Compound, Symmetry, Case, Method, Remark, Result
dissociation of adsorbed HCOOH into adsorbed COOH and H on the Ir(211) surface precovered with 1.6 MeCp ligands per nm², -, supercell area of 1.82 nm², optB88-vdW//rev-vdW-DF2, the same calculation in rev-vdW-DF2 missed its lab check on clean surfaces' barriers; any barrier to entering the layer is left out, energy of the activated complex relative to the reactant in the gas phase -0.91 eV
dissociation of adsorbed COH into CO* and H* on Al-terminated NiAl(100), -, -, rev-vdW-DF2, not checked against measurements, ΔE_rxn (species adsorbed separately) -1.31 eV
hafnium silicate, No. 141, "Ge on the Hf site (Ge_Hf), spin magnetic moments of 1 and 0 μB in charge states +1 and 0, respectively", DD-r2SCAN, "the carrier moves to other atoms on the way, and a lower barrier may exist; such barriers missed their lab check, and real ones can be far lower", "hole capture barrier Eb (classical, CCD, initial charge state q = 0) 0.01 eV; Marcus barrier for hole capture in charge state 0 0.00 eV"
"Si(111), with one H on each top Si atom, then modified (added HF: 2.6 per nm²)", -, "recoil ejection of Si2HF3 from the surface, kick along the outward normal to the group Si2HF3 as a whole, which has 2 Si-Si bonds to the surface and whose Si lies 2.96 Å below the highest atom, 1.15 nm² cell at 0 K, one trajectory after a recoil of 15.97 eV", r2SCAN molecular dynamics, -, magnetic moment enclosed by the atom-centred spheres of the Si2HF3 at a simulation time of 80.8 fs 0.00 μ_B
Ge4SeS3, No. 2, "Si on the Se site (Si_Se), ordered phase of the alloy", DD-RSH-CAM, -, minimum Si–Ge interatomic distance in charge state 0 2.46 Å; off-center displacement of Si (charge state 0) 0.26 Å; minimum Si–Ge interatomic distance in charge state -1 2.45 Å; off-center displacement of Si (charge state -1) 0.10 Å; minimum Si–Ge interatomic distance in charge state -2 2.46 Å; off-center displacement of Si (charge state -2) 0.07 Å
"SiO2(101) (α-cristobalite, 4.9 single silanols/nm²)", -, "band of the Hf-O stretch of OH bonded to Hf (mixed with the Hf-O stretch of O bonded to Hf and Ti; Hf-O stretch of OH bonded to Hf and Ti; one mode per cell) at the reacting site after the step Hf-O-H* + TiCl4 → Hf-O-TiCl3* + HCl (earlier: HfCl4 binds at O-H and loses Cl as HCl, then H2O replaces the grafted group's Cl with OH, releasing HCl (three times)), 1.6 nm² surface cell", PBEsol, "such values missed their lab check in r2SCAN+rVV10; the product may have lower forms; less sure, as it couples to atoms that were held", harmonic frequency 627 cm⁻¹
cubic yttrium oxide, No. 206, "Hf on the Y site neighboring Al on the Y site (Hf_Y–Al_Y), charge 0, C1 symmetry, local vibrational mode: the highest of 2 found about its light atoms, mainly a stretch of O-Al", r²SCAN, -, proportion of the vibrational mode's kinetic energy carried by an O neighbour 1.81 Å away from the Al of the defect (greater share of 2 such neighbours) 0.54; KE(defect Al)/KE(mode) 0.24; kinetic energy distribution (KED) fraction for the more weakly contributing of 2 O atoms located 1.81 Å from the defect Al 0.04; fraction of the mode's kinetic energy on one O atom 1.88 Å from the defect Al atom 0.02; angle of the mode eigenvector to a ⟨110⟩ axis at the defect's aluminum atom 7 °
α-alumina, -, "Hf on the Al site neighboring Ge on the Al site (Hf_Al–Ge_Al), ground-state configuration in each charge state", DD-r2SCAN, not checked against measurements, minimum principal component of the elastic dipole tensor for q = 0 (positive = expansive) 28.8 eV; median of the three elastic dipole tensor eigenvalues for the defect with charge 0 (positive when the crystal tends to expand) 36.1 eV; largest principal value of the elastic dipole tensor in charge state 0 (positive for lattice expansion) 36.1 eV
the gas-phase dissociative ionization e⁻ + PhNMe2 → C7H8N (SMILES C[N]c1ccccc1) + CH3⁺ + 2 e⁻, -, "parent molecule: N,N-dimethylaniline", CCSD(T)//ωB97X-D3(BJ), -, thermodynamic threshold energy at 0 K 12.77 eV
the product complex of the gas-phase ligand exchange NbH3Cl2 + AlH3 → NbH4Cl + AlH2Cl, -, singlet, ωB97X-D3(BJ), -, Al-Cl internuclear distance for the bond formed in going from reactants to products 2.11 Å; Mayer bond index of the Al-Cl bond that the reaction creates 1.15
elementary step CH2CCH2* + * → CH2CCH* + H* on Pt(111), -, -, harmonic transition-state theory on r2SCAN+rVV10//rev-vdW-DF2, the same calculation in rev-vdW-DF2 missed its lab check on barriers, "log10 k_fwd (s⁻¹) at 200 °C 6.4; log10 k_fwd (s⁻¹) at 300 °C 7.5; log10 k_fwd (s⁻¹) at 400 °C 8.4; log10 of the reverse rate constant in s⁻¹ at 300 °C, per site at unit coverages 5.6; log10 γ at 300 °C, γ = reaction probability per gas-surface collision 0.0"
rutile SnO2, P42/mnm, "Cu on Sn's site, net spin 4 μB at charge +1 and 3 μB at charge 0, in a metastable form at charge 0", HISS, "the spin is unsure; a real capture probably passes through an excited state; such barriers missed their lab check, and real ones can be far lower", "Marcus barrier for conduction-band electron capture by the +1 charge state 0.68 eV; hole capture barrier Eb (classical, CCD, initial charge state q = 0) 0.00 eV; Marcus barrier for hole capture in charge state 0 0.00 eV"
reaction Ru(acac)2(CO)2* → Ru(acac)2(CO)* + CO* on Al-terminated RuAl(100) precovered with 1.9 acac per nm², -, "1.61 nm² cell, acac: acetylacetonate", optB88-vdW//rev-vdW-DF2, the same calculation in rev-vdW-DF2 missed its lab check on clean surfaces' barriers; any barrier to entering the layer is left out, energy of the activated complex relative to the reactant in the gas phase -3.09 eV
rutile (titanium dioxide), -, "Re on the Ti site (Re_Ti), charge 0, spin 3/2, about D2h symmetry, nucleus: Re with 6 O at 2.00 Å, part of the defect and with the most spin", PBEsol on HSE06 geometries, -, net unpaired spin inside the atomic Voronoi polyhedron 1.774 electrons
amorphous GaZnO_x (Ga/Zn = 5/1), -, "Ga atom (bonded to 5 O at 1.87 to 2.18 Å), defect-free, melt-quenched sample 5", LAK on r2SCAN geometries, such values missed their lab check; a learned potential made the glass, ⁷¹Ga QCC (C_Q) -20.2 MHz
monoclinic hafnium oxide, -, "Lu on the Hf site neighboring C on the O site (Lu_Hf–C_O), ground-state configuration in each charge state", r²SCAN, not checked against measurements, "(2+/0) CTL above the VBM 2.31 eV; pressure dependence of the (+2/0) level above EV, d(ET − EV)/dP 19 meV/GPa; shift per unit pressure of the (+2/0) trap depth measured from the conduction band edge, EC − ET -14 meV/GPa"
bare α-Fe2O3(01-12), -, "reaction Fe* + WF6(g) → [1 W in Fe's place, with 3 F adsorbed]* + FeF3(g) at a top Fe atom (originally bonded to 5 O), 1.35 nm² cell", rev-vdW-DF2//r2SCAN+rVV10, not checked against measurements; a structure isn't fully relaxed, reaction energy for the conversion step 0.25 eV
H-terminated Ge(110) (one H per surface Ge atom), -, "etch step (*Ge)(*GeH)2Ge(OCH3) + H2O(g) → (*Ge)(*GeH)Ge(OCH3)(OH) + *GeH2 (H2O breaking the Ge-Ge chain bond), cell area 1.36 nm²", r2SCAN+rVV10, "its k-points omit Γ, so the gap may be too wide", "energy of the highest occupied state of the initial slab, referenced to vacuum -4.85 eV; energy of the lowest unoccupied state of the initial slab, referenced to vacuum -2.71 eV"
bare β-Ga2O3(010), -, "reaction Ga* + 3 Hdmae(g) → Ga vacancy holding 3 H + Ga(dmae)3(g) (dmae = 2-dimethylaminoethoxide) at a top Ga atom (originally bonded to 3 O), 1.37 nm² cell", rev-vdW-DF2//r2SCAN+rVV10, "r2SCAN+rVV10 missed its lab check on which materials etch; the surface is metastable, as it has a lower form", overall reaction energy per removed atom -3.23 eV
complexation reaction [Ba(H2O)9]²⁺ + Cl⁻ → [BaCl(H2O)7]⁺ + 2 H2O in water, -, -, r2SCAN-D4/SMD//B3LYP-D4 with no outer waters, the same calculation in ωB97M-V/SMD missed its lab check; the method's mean absolute error on like measurements is 10.1 log units, log10 of the association constant at 25 °C 5.6
MgZnO2 (Pmc21) with Sb on 6.25% of the Mg sites (1.3×10²¹ cm⁻³), -, "ordered alloy, periodic array of neutral dopants, at the undoped r2SCAN lattice, site symmetry m, no spin-orbit coupling", r²SCAN, "the same calculation in HSE06 missed its lab check; another form is close in energy, and other methods may prefer it", "rigid-band electron optical mass along [100] of the dopant-free host at the same carrier concentration 0.496 m0; m_opt,b of the pristine host under rigid-band electron doping to the same carrier concentration 0.516 m0; m_opt,∥c (undoped host, RBA, matched electron concentration) 0.505 m0"
Al4Sb3As, No. 215, "Ca on the Al site (Ca_Al), ordered alloy, under the most favorable growth conditions for the defect, Δμ_Ca = -2.25 eV and Δμ_Al = -0.48 eV relative to the elemental phases", r2SCAN+rVV10 with HSE06 band edges, not checked against measurements, defect formation energy at the valence band maximum (q = +1) 2.36 eV; defect formation energy at the valence band maximum (q = -1) 2.52 eV; formation energy with the Fermi level at midgap 1.81 eV
"EtOH adsorbed on bare tetragonal W2N(001), of the β-Mo2N type", -, "intact molecule, surface coverage 0.68 nm^-2", rev-vdW-DF2, "the same calculation in r2SCAN+rVV10 missed its lab check; the surface is metastable, as it has a lower form", "energy of adsorption, negative when adsorption is favorable -1.19 eV"
the reaction Al(CH3CH(CH2)CH3)2* + ZrI4* → Al(CH3CH(CH2)CH3)2I* + ZrI3* on Al-terminated D023-ZrAl3(110), -, -, rev-vdW-DF2, this method puts whole depositions too far uphill, ΔE_rxn (species adsorbed separately) 0.45 eV